Computed values

formula & case & functional & remark & initial-state ΔBE(O 1s) vs. the O mean in the defect-free film [eV] & O 1s binding energy shift in the initial-state approximation, relative to the same atom without the defect [eV] \\
\hline
amorphous indium zinc oxide with an atomic In:Zn ratio of 2:1 & O atom (bonded to 4 In; 3.97 Å from the defect) at an O vacancy holding two H (charge 0; as two H on metals; the missing O was bonded to 2 In and 2 Zn; nearest metals Zn at 2.1 Å, In at 2.3 Å, In at 2.5 Å, In at 3.0 Å and Zn at 3.3 Å) & r2SCAN & not checked against measurements; a learned potential made the glass; includes a lasting rearrangement of the glass; with the core hole its sign may differ & 0.15 & 0.19 \\
amorphous phase of In-Ga-Zn-O with 1:2:1 cation stoichiometry & O atom (bonded to 2 In and 2 Ga; to 2 In and 1 Ga without the defect; 3.05 Å from the defect) at an O vacancy with two H 2.2 and 4.7 Å away (charge +2; as one H on metal and a hydroxyl; the missing O was bonded to 2 In, 1 Ga and 1 Zn; the metals nearest to the vacant site are Zn at 2.0 Å, Ga at 2.1 Å, In at 2.5 Å, In at 2.9 Å and Ga at 3.2 Å) & r2SCAN & not checked against measurements; a learned potential made the glass; without the cell's charged background, about 0.2 eV higher per unit of positive charge; with the core hole its sign may differ & 0.12 & 0.51 \\
amorphous phase of In-Ga-Zn-O with 1:4:1 cation stoichiometry & O atom (neighbours Ga at 1.91 Å (which has 4 O), Ga at 1.92 Å (5 O), Ga at 2.02 Å (5 O), Zn at 2.04 Å (3 O); 2.34 Å from the defect) at an O vacancy holding two H (charge 0; as two H on metals; the missing O was bonded to 1 In, 1 Ga and 2 Zn; nearest metals Zn at 1.9 Å, Zn at 2.0 Å, In at 2.2 Å, Ga at 2.3 Å and Ga at 3.6 Å) & r2SCAN & not checked against measurements; a learned potential made the glass; includes a lasting rearrangement of the glass; with the core hole its sign may differ & 0.95 & 0.55 \\
amorphous gallium zinc oxide with an atomic Ga:Zn ratio of 1:2 & O atom (bonded to 1 Ga and 3 Zn; 3.41 Å from the defect) at an O vacancy (charge 0; the missing O was bonded to 2 Ga and 1 Zn; nearest metals Zn at 1.5 Å, Ga at 1.9 Å, Ga at 2.4 Å, Ga at 2.9 Å and Zn at 3.2 Å) & r2SCAN & not checked against measurements; a learned potential made the glass; includes a lasting rearrangement of the glass; with the core hole its sign may differ & 0.01 & 0.08 \\
amorphous phase of In-Ga-Zn-O with 2:3:1 cation stoichiometry & O atom (bonded to 1 In, 2 Ga and 1 Zn; 3.44 Å from the defect) at interstitial H (charge -1; as H on metal; nearest metals Zn at 1.6 Å, Ga at 1.7 Å, Ga at 3.2 Å, Ga at 3.5 Å and Zn at 3.6 Å) & r2SCAN & not checked against measurements; a learned potential made the glass; usually not the lowest form at this charge; without the cell's charged background, about 0.2 eV higher per unit of positive charge; with the core hole its sign may differ & 0.20 & 0.19 \\
amorphous indium gallium oxide with an atomic In:Ga ratio of 1:2 & O atom (bonded to 2 In and 2 Ga; 2.80 Å from the defect) at an O vacancy holding two H (charge +2; as one H on metal and a hydroxyl; the missing O was bonded to 2 Ga; nearest metals Ga at 1.8 Å, Ga at 2.0 Å, Ga at 2.7 Å, In at 3.3 Å and In at 3.5 Å) & r2SCAN & not checked against measurements; a learned potential made the glass; without the cell's charged background, about 0.2 eV higher per unit of positive charge; with the core hole its sign may differ & 0.90 & 0.26 \\
amorphous phase of In-Ga-Zn-O with 3:2:1 cation stoichiometry & O atom (bonded to 1 In, 1 Ga and 1 Zn; 3.24 Å from the defect) at an O vacancy (charge +2; the missing O was bonded to 2 In, 1 Ga and 1 Zn; nearest metals In at 2.5 Å, Zn at 2.5 Å, In at 2.6 Å, Ga at 3.1 Å and Ga at 3.1 Å) & r2SCAN & not checked against measurements; a learned potential made the glass; without the cell's charged background, about 0.2 eV higher per unit of positive charge; with the core hole its sign may differ & -0.54 & -0.11 \\
amorphous indium gallium oxide with an atomic In:Ga ratio of 3:1 & O atom (bonded to 3 In and 1 Ga; to 2 In and 1 Ga without the defect; 3.21 Å from the defect) at an O vacancy with one H 3.7 Å away (charge -1; as H on metal; the missing O was bonded to 2 In and 1 Ga; the metals nearest to the vacant site are In at 2.0 Å, In at 2.0 Å, In at 3.4 Å, In at 3.4 Å and In at 3.5 Å) & r2SCAN & not checked against measurements; a learned potential made the glass; metals trap two of the electrons, and in HSE06 such forms are almost never as stable as charge +1; without the cell's charged background, about 0.2 eV higher per unit of positive charge; with the core hole its sign may differ & 0.16 & 0.13 \\
amorphous indium gallium oxide with an atomic In:Ga ratio of 2:1 & O atom (neighbours Ga at 2.11 Å (which has 6 O), In at 2.12 Å (5 O), In at 2.18 Å (5 O), In at 2.31 Å (4 O); 3.44 Å from the defect) at an O vacancy holding one H (charge -1; as H on metal; the missing O was bonded to 2 In and 1 Ga; nearest metals In at 1.6 Å, Ga at 1.8 Å, In at 2.2 Å, In at 3.5 Å and In at 3.5 Å) & r2SCAN & not checked against measurements; a learned potential made the glass; it may ionize in a larger cell; metals trap two of the electrons, and in HSE06 such forms are almost never as stable as charge +1; without the cell's charged background, about 0.2 eV higher per unit of positive charge; with the core hole its sign may differ & -0.08 & 0.37 \\
InGaZnO₄ in the amorphous state & O atom (bonded to 1 In, 1 Ga and 1 Zn; 2.32 Å from the defect) at an O vacancy holding one H (charge -1; as H on metal; the missing O was bonded to 1 In, 1 Ga and 1 Zn; nearest metals Zn at 1.7 Å, In at 1.9 Å, Ga at 2.3 Å, Ga at 2.6 Å and Ga at 3.1 Å) & r2SCAN & not checked against measurements; a learned potential made the glass; it may ionize in a larger cell; metals trap two of the electrons, and in HSE06 such forms are almost never as stable as charge +1; without the cell's charged background, about 0.2 eV higher per unit of positive charge; with the core hole its sign may differ & 0.00 & 0.09 \\